DFT results

CaMg$_{2}$Bi$_{2}$ (P$\bar{3}$m1) / PBE / m$_{e}$*: 0.03 m₀
SiO$_{2}$ (Cc), -3% uniaxial strain along [100] / r²SCAN / m$_{e}$*: 0.55 m₀; vs measured: SiO2 (amorphous): electron mass = 0.5 m_e (film, tunnelling effective mass, thermally grown thin oxide, Fowler-Nordheim tunnelling)
KBaHfBiO$_{6}$ (F$\bar{4}$3m), at 12 GPa / PBEsol+D3(BJ)-ATM / m$_{e}$*: 0.36 m₀
InScZnO4 (R3m), +3% uniaxial strain along [1-100] / PBEsol / m$_{e}$*: 0.25 m₀
ZrSi$_{2}$O$_{6}$ (C222), +1% uniaxial strain along [100] / optB88-vdW / m$_{e}$*: 0.61 m₀
BaPbTi$_{2}$O$_{6}$ (Amm2), -0.8% uniaxial strain along [001] / PBEsol / m$_{e}$*: 0.73 m₀
wurtzite CdSe (P63mc) / PBE / m$_{e}$*: 0.05 m₀; vs measured: electron mass = 0.13 m_e (mean value)
V$_{2}$Mo$_{2}$O$_{11}$ (R$\bar{3}$m), -1.5% uniaxial strain along [0001], other dimensions held / r²SCAN+D3(BJ)-ATM / m$_{e}$*: 0.69 m₀
Hf$_{3}$ZrO$_{8}$ (P$\bar{4}$m2), +1% biaxial strain in the (110) plane / PBEsol / m$_{e}$*: 1.02 m₀
Cd4SSeTe2 (Pm, #6), under 1.5 GPa pressure / PBE / m$_{e}$*: 0.06 m₀
BeMg$_{3}$Hg$_{3}$Se$_{7}$ (R3m), on the lattice of BeMg3Hg3S7 / LDA / m$_{e}$*: 0.07 m₀
InB2AlP4 (Amm2) / r²SCAN / m$_{e}$*: 0.50 m₀
Zn6SSe5 (P3m1) / AM05 / m$_{e}$*: 0.12 m₀
In$_{8}$GeSiO$_{16}$ (P$\bar{1}$), at 6 GPa / TPSS / m$_{e}$*: 0.21 m₀
YAl$_{4}$BN$_{6}$ (P3m1) / revPBE (remark: doubtful) / m$_{e}$*: 0.44 m₀
Mg6ZnS7 (R-3m), -0.75% biaxial strain in the (0001) plane / PBE / m$_{e}$*: 0.41 m₀
W$_{2}$Mo$_{2}$S$_{3}$Se$_{5}$ (P3m1) / PBE+D3(BJ) / m$_{e}$*: 0.59 m₀
Mg2Cd2SSeTe2 (Pmm2), +0.5% biaxial strain parallel to (001) / PBE / m$_{e}$*: 0.14 m₀
rock-salt SrS (Fm-3m) / PBE+D3 / m$_{e}$*: 0.46 m₀
W$_{3}$S$_{4}$Se$_{2}$, 2D sheet, +1.2% biaxial strain in its plane / r²SCAN / m$_{e}$*: 0.29 m₀
CsNaF$_{2}$ (P4/mmm) / r²SCAN+D3(BJ) / m$_{e}$*: 0.53 m₀
beta-Li$_{3}$PO$_{4}$, +1.6% uniaxial strain along [001] / rSCAN / m$_{e}$*: 0.60 m₀
Ga$_{2}$SeS (R3m), +2.25% shear strain between [1-100] and [0001] / PBE+D3(BJ) / m$_{e}$*: 0.15 m₀
CdMnSe$_{2}$ (Cm) / LDA / m$_{e}$*: 0.15 m₀
Cu$_{2}$InAlSe$_{4}$ (P$\bar{3}$m1), +2.25% uniaxial strain along [11-20] / PBE / m$_{e}$*: 0.14 m₀
PbCdSeTe (P3m1) / PBEsol / m$_{e}$*: 0.33 m₀
La2ScAlSe6 (P4/mmm) / r²SCAN / m$_{e}$*: 0.38 m₀
GeSiO$_{4}$ (Cc), +1% biaxial strain in the (100) plane / BLYP / m$_{e}$*: 0.54 m₀
CaLa$_{2}$TiO$_{6}$ (P2$_{1}$/c), -1.5% uniaxial strain along [010] / LDA / m$_{e}$*: 1.50 m₀
WMo$_{3}$Te$_{8}$ (Imm2) / rev-vdW-DF2 (remark: doubtful) / m$_{e}$*: 0.48 m₀
Cs$_{2}$SnI$_{6}$ double perovskite, -2.25% uniaxial strain along [111] / TPSS / m$_{e}$*: 0.27 m₀
Cs$_{3}$AgO (P6$_{3}$/mmc), -3% biaxial strain in the (10-10) plane / PBEsol (remark: doubtful) / m$_{e}$*: 0.51 m₀